First-principles data

PtSbSe in #31, (010) facet, slab thickness = 5.2 Å
functional: HSE06
remark: doubtful
density of states within about 0.2 eV of the Fermi level: 0.332 states/eV per atom

SrMgAg in #62
functional: HSE06
calculated band gap: 0.0 eV

Mg$_{3}$NiO$_{4}$ in #65
functional: SCAN
largest spin moment on one atom: 1.660 μB

Hf$_{2}$SnS$_{6}$ in #162
functional: GLLB-SC
hole mass (harmonic mean over directions): 0.981 m_e

Sn3TeSe3 in P21/m, neutral Se vacancy (4-fold site), 28-atom cell
functional: r2SCAN
density of states within about 0.4 eV of the Fermi level: 0.313 states/eV per atom

TaOsSb in #216
functional: PBEsol
calculated band gap: 0.5 eV

Ag$_{2}$AlAsS$_{4}$ in #1, substitutional germanium on the arsenic site, 1 out of 4
functional: PBEsol
lattice constant a: 5.142 Å
lattice constant b: 5.905 Å
lattice constant c: 6.461 Å
mean distance from the doped site to its 4 nearest neighbours: 2.403 Å
change in volume per atom: 0.737 %

FrKCl2 in R-3m, (11-20) surface, 7.0 Å film
functional: HSE06
calculated smallest direct gap: 4.865 eV